Calculations on the etch step (*Ge)2(*GeH)Ge(SH) + HF(g) + H2O(g) → (*Ge)2(*GeH)GeF + H2O(g) + H2S(g) (HF replacing SH, with H2O as the proton's relay) on germanium (100)-(2×1) whose dimers each hold one SH and one hydrogen, with all SH on the same side of the row (at a site where one Ge atom starts bonded to S at 2.26, Ge at 2.45, Ge at 2.46, Ge at 2.50 Å, 1.28 nm² cell) with transition-state theory on r2SCAN+rVV10 (remark: this method missed its lab check on barriers; the products lie above the transition state) yield a common logarithm of the elementary-step rate constant in s⁻¹ at 25 °C, referenced to the adsorbed state of -5.0, a common logarithm of the elementary-step rate constant in s⁻¹ at 250 °C, referenced to the adsorbed state of 2.1 and a common logarithm of the elementary-step rate constant in s⁻¹ at 600 °C, referenced to the adsorbed state of 5.9.

With transition-state theory on r2SCAN+rVV10, we obtain for the reaction Si2H6(g) → SiH3* + SiH3* (dissociative adsorption; SiH3 goes to the N atom and SiH3 to the Al atom) at two bonded surface atoms (bare Al and bare N) on clean (112̄0) surface of AlN (1.07 nm² cell) (remark: this method missed its lab check on barriers; a higher saddle may lie on the way) a decadic logarithm of the unimolecular rate constant (s⁻¹) for reaction of the adsorbed complex at 1100 °C of 12.3 and a decadic logarithm of the unimolecular rate constant (s⁻¹) for reaction of the adsorbed complex at 1350 °C of 12.5.

Calculations on the reaction GeCl2(g) + H* → GeHCl2* (insertion in a surface bond) at a surface Si atom on H-terminated Si(111) (1.15 nm² cell) with transition-state theory on r2SCAN+rVV10 (remark: not checked against measurements) yield a log k (base 10, s⁻¹) referenced to the adsorbed state, T = 800 °C of 7.3 and a log k (base 10, s⁻¹) referenced to the adsorbed state, T = 1000 °C of 8.0.

With transition-state theory on rev-vdW-DF2//r2SCAN+rVV10, we obtain for the etch step (*Ge)(*Si)(*SiH)GeF + HF(g) + H2O(g) → (*Ge)(*Si)GeF2 + *SiH2 + H2O(g) (HF breaking the Ge-Si dimer bond, with H2O as the proton's relay) on H/Si₀.₅Ge₀.₅(100)-(2×1) at a coverage of one H on each dimer atom (at the Ge that starts bonded to F at 1.77, Si at 2.40, Si at 2.46 and Ge at 2.44 Å, whose 2.46 Å bond breaks, 1.22 nm² cell) (remark: r2SCAN+rVV10 missed its lab check on barriers; one random arrangement of the alloy) a decadic logarithm of the barrier-crossing rate constant in s⁻¹ from the adsorbed state at 25 °C of -10.3, a decadic logarithm of the barrier-crossing rate constant in s⁻¹ from the adsorbed state at 250 °C of -0.7 and a decadic logarithm of the barrier-crossing rate constant in s⁻¹ from the adsorbed state at 600 °C of 4.3.

With transition-state theory on HSE06-D3(BJ)//r2SCAN+rVV10, we obtain for the reaction O-SiHMe2* + O3 → O-SiHMe(OOOMe)* (oxidant's insertion; following O-H* + SiH2Me2 → O-SiHMe2* + H2; the grafted Si is bonded to one O of the surface) on α-cristobalite SiO2(101) with 4.9 single silanols per nm² (1.63 nm² cell) (remark: not checked against measurements; a lower path may exist; a spin crossing wasn't calculated; one determinant describes ozone poorly; other bonds change too) a log k (base 10, s⁻¹) referenced to the adsorbed state, T = 300 °C of 1.9 and a log k (base 10, s⁻¹) referenced to the adsorbed state, T = 400 °C of 3.3.

Calculations on the reaction O-H* + O-Sn(NMe2)3* → (O)2Sn(NMe2)2* + HNMe2 (later ligand exchange; following O-H* + Sn(NMe2)4 → O-Sn(NMe2)3* + HNMe2; the grafted Sn is bonded to two O and one OH of the surface) on hydroxylated monoclinic HfO2(001), with 7.6 bridging OH per nm² (1.06 nm² cell) with transition-state theory on rev-vdW-DF2//r2SCAN+rVV10 (remark: r2SCAN+rVV10 missed its lab check on barriers; the products lie above the transition state) yield a log₁₀(k/s⁻¹) for barrier crossing at 100 °C of 8.7, a log₁₀(k/s⁻¹) for barrier crossing at 200 °C of 9.5, a log₁₀(k/s⁻¹) for barrier crossing at 300 °C of 10.1 and a log₁₀(k/s⁻¹) for barrier crossing at 400 °C of 10.4.

Calculations on the reaction N2H4 → NHNH2* + H* (dissociative adsorption) on bare Ta(110) (1.23 nm² cell) with transition-state theory on r2SCAN+rVV10 (remark: this method missed its lab check on barriers) yield a log k (base 10, s⁻¹) referenced to the adsorbed state, T = 100 °C of 11.0, a log k (base 10, s⁻¹) referenced to the adsorbed state, T = 200 °C of 11.2, a log k (base 10, s⁻¹) referenced to the adsorbed state, T = 300 °C of 11.4 and a log k (base 10, s⁻¹) referenced to the adsorbed state, T = 400 °C of 11.6.

Calculations on the reaction H2S(g) → SH* + H* (dissociative adsorption; SH goes to the In atom and H to the P atom) at two top atoms that face each other across a trough (bare In and bare P) on clean (110) surface of InP (1.47 nm² cell) with transition-state theory on HSE06-D3(BJ)//r2SCAN+rVV10 (remark: r2SCAN+rVV10 missed its lab check on barriers) yield a decadic logarithm of the unimolecular rate constant (s⁻¹) for reaction of the adsorbed complex at 400 °C of 11.4, a decadic logarithm of the unimolecular rate constant (s⁻¹) for reaction of the adsorbed complex at 550 °C of 11.6 and a decadic logarithm of the unimolecular rate constant (s⁻¹) for reaction of the adsorbed complex at 700 °C of 11.8.

Calculations on the reaction O-H* + Ta(NtBu)(NMe2)3 → O-Ta(NtBu)(NMe2)2* + HNMe2 (first ligand exchange) on hydroxylated α-Al2O3(0001), with 15.3 bridging OH per nm² (1.37 nm² cell) with transition-state theory on rev-vdW-DF2//r2SCAN+rVV10 (remark: r2SCAN+rVV10 missed its lab check on barriers; a lower path may exist) yield a decadic logarithm of the unimolecular rate constant (s⁻¹) for reaction of the adsorbed complex at 100 °C of 3.8, a decadic logarithm of the unimolecular rate constant (s⁻¹) for reaction of the adsorbed complex at 200 °C of 5.5, a decadic logarithm of the unimolecular rate constant (s⁻¹) for reaction of the adsorbed complex at 300 °C of 6.6 and a decadic logarithm of the unimolecular rate constant (s⁻¹) for reaction of the adsorbed complex at 400 °C of 7.4.

With transition-state theory on r2SCAN+rVV10, we obtain for the etch step *Ga + *OH + HCl(g) → *Ga-Cl + H2O(g) (HCl turning OH into H2O) on OH/H-terminated GaAs(110) (OH on every top Ga, H on every top As) (1.35 nm² cell) (remark: not checked against measurements; a higher saddle may lie on the way; the saddle covers only a later part of the step; the surface is metastable, as it has a lower form) a log10 of the rate constant of crossing the barrier in s⁻¹ from the start of the path, 25 °C of 11.0, a log10 of the rate constant of crossing the barrier in s⁻¹ from the start of the path, 250 °C of 11.7 and a log10 of the rate constant of crossing the barrier in s⁻¹ from the start of the path, 600 °C of 12.1.

Calculations on the reaction Si-N-H* + Ti(NMe2)4 → Si-N-Ti(NMe2)3* + HNMe2 (next cycle's ligand exchange; following N-H* + SiCl4 → N-SiCl3* + HCl and then N-SiCl3* + NH3 → N-SiCl2(NH2)* + HCl and then N-SiCl2(NH2)* + NH3 → N-SiCl(NH2)2* + HCl and then N-SiCl(NH2)2* + NH3 → N-Si(NH2)3* + HCl; the grafted Si is bonded to one NH of the surface) on β-Si₃N₄(0001) terminated with 6.0 NH₂ and 6.0 NH groups per nm² (1.50 nm² cell) with transition-state theory on r2SCAN+rVV10 (remark: this method missed its lab check on barriers) yield a decadic logarithm of the unimolecular rate constant (s⁻¹) for reaction of the adsorbed complex at 100 °C of 4.6, a decadic logarithm of the unimolecular rate constant (s⁻¹) for reaction of the adsorbed complex at 200 °C of 6.1, a decadic logarithm of the unimolecular rate constant (s⁻¹) for reaction of the adsorbed complex at 300 °C of 7.1 and a decadic logarithm of the unimolecular rate constant (s⁻¹) for reaction of the adsorbed complex at 400 °C of 7.8.

With transition-state theory on rev-vdW-DF2//r2SCAN+rVV10, we obtain for the reaction ZnEt* → Zn* + Et* (further dissociation; following ZnEt2 → ZnEt* + Et*; the grafted Zn is bonded to three W of the surface) on clean tungsten (110) surface (1.13 nm² cell) (remark: not checked against measurements; the saddle may be that of another motion) a log10 of the rate constant in s⁻¹ at 100 °C of 7.8, a log10 of the rate constant in s⁻¹ at 200 °C of 8.7, a log10 of the rate constant in s⁻¹ at 300 °C of 9.2 and a log10 of the rate constant in s⁻¹ at 400 °C of 9.6.

Calculations on the ligand transfer F* + HI → I* + HF, which hands I to a top In atom (originally bonded to 3 O and 3 F) on fluorinated bixbyite In2O3(111), with 3.4 F per nm² (1.78 nm² cell) with transition-state theory on HSE06-D3(BJ)//r2SCAN+rVV10 (remark: r2SCAN+rVV10 missed its lab check on barriers; the reagent may bind far more strongly at the surface's O) yield a common logarithm of the elementary-step rate constant in s⁻¹ at 150 °C, referenced to the adsorbed state of 6.0, a common logarithm of the elementary-step rate constant in s⁻¹ at 250 °C, referenced to the adsorbed state of 7.1 and a common logarithm of the elementary-step rate constant in s⁻¹ at 350 °C, referenced to the adsorbed state of 7.9.

With transition-state theory on rev-vdW-DF2//r2SCAN+rVV10, we obtain for the reaction N-H* + InMe3 → N-InMe2* + CH4 (first ligand exchange) on GaN(10-10), with one NH2 on each top Ga and one H on each top N (0.99 nm² cell) (remark: r2SCAN+rVV10 missed its lab check on barriers; a lower path may exist) a decadic logarithm of the unimolecular rate constant (s⁻¹) for reaction of the adsorbed complex at 100 °C of -3.4, a decadic logarithm of the unimolecular rate constant (s⁻¹) for reaction of the adsorbed complex at 200 °C of 0.1, a decadic logarithm of the unimolecular rate constant (s⁻¹) for reaction of the adsorbed complex at 300 °C of 2.4 and a decadic logarithm of the unimolecular rate constant (s⁻¹) for reaction of the adsorbed complex at 400 °C of 4.0.

With transition-state theory on r2SCAN+rVV10, we obtain for the etch step (*NH)2(*O)SiF + HF(g) + H2O(g) → (*NH)(*O)SiF2 + *NH2 + H2O(g) (HF breaking the Si-N back bond, with H2O as the proton's relay) on Si₂N₂O (amorphous, surface groups per nm²: 1.7 NH₂, 3.4 OH, 3.4 NH) (at the Si that starts bonded to F at 1.59, O at 1.64, N at 1.69 and N at 1.71 Å, whose 1.71 Å bond breaks, 1.18 nm² cell) (remark: this method missed its lab check on barriers; a higher saddle may lie on the way; a proton is already shared or passed in the adsorbed state; its edge-sharing tetrahedra may be unusually reactive; one patch of a glass that a learned potential made; one site of one small amorphous model; the surface is metastable, as it has a lower form) a decadic logarithm of the barrier-crossing rate constant in s⁻¹ from the adsorbed state at 25 °C of -8.6, a decadic logarithm of the barrier-crossing rate constant in s⁻¹ from the adsorbed state at 250 °C of 0.1 and a decadic logarithm of the barrier-crossing rate constant in s⁻¹ from the adsorbed state at 600 °C of 4.6.

Calculations on the reaction Mg (adatom) + Al (top layer) → Mg (top layer) + Al (adatom) (an adatom's exchange into the top layer) on bare AlAs(110) surface (1.36 nm² cell) with transition-state theory on HSE06-D3(BJ)//r2SCAN+rVV10 (remark: not checked against measurements) yield a log10 of the rate constant in s⁻¹ at 400 °C of 1.4, a log10 of the rate constant in s⁻¹ at 550 °C of 3.5 and a log10 of the rate constant in s⁻¹ at 700 °C of 5.0.